DFT results

r²SCAN+rVV10 gives the reaction O-H* + HfCp2Me2 → O-Hf(C5H5)2Me* + CH4 (HfCp2Me2 = bis(cyclopentadienyl)dimethylhafnium) at a full inhibitor layer of acetic acid (bound by AcOH + OH* → C2H3O2* + H2O; 3.4 per nm²), less one molecule per cell, on amorphous SiO2 with 4.1 OH per nm² (1.45 nm² cell) (remark: one patch of a glass that a learned potential made; the slab has a lower form) a transition-state H–C distance (reacting atoms) of 1.35 angstrom, a transition-state Hf–O distance (reacting atoms) of 2.96 angstrom, a transition-state O–H distance (reacting atoms) of 1.27 angstrom and a transition-state Hf–C distance (reacting atoms) of 2.39 angstrom.